Computed values

compound & space group & system & method & remark & surface energy [J/m2] \\
\hline
hexagonal FeGa2Hf6 & No. 189 & (11-20) slab & DFT (r2SCAN) & - & 1.85 \\
Ag2BeSiO4 & I-4 & (213) surface & DFT (r2SCAN) & - & 0.89 \\
Hg3ZnS4 & P-43m & (110) surface & r2SCAN+rVV10 & - & 0.43 \\
tetragonal In2O6Sr3 & No. 139 & (102) slab & DFT (r2SCAN) & may be polar & 0.93 \\
NiCrTe4 & C2/m & (100) surface & r2SCAN+rVV10 & - & 0.24 \\
trigonal GeHgTe & No. 156 & (11-20) slab & r2SCAN+rVV10 & - & 0.38 \\
monoclinic C3NbTi5 & No. 12 & (11-1) slab & DFT (r2SCAN) & - & 2.85 \\
orthorhombic AlHf4Re3 & No. 47 & (011) slab & DFT (r2SCAN) & - & 2.66 \\
tetragonal AlTaZn2 & No. 123 & (221) slab & DFT (r2SCAN) & - & 2.07 \\
monoclinic Ag2HgSSe3Si & No. 8 & (001) slab & DFT (r2SCAN) & - & 0.26 \\
monoclinic Ca7CrCu16S16 & No. 12 & (100) slab & DFT (r2SCAN) & - & 0.74 \\
monoclinic LaN3Ta & No. 14 & (110) slab & DFT (r2SCAN) & - & 1.44 \\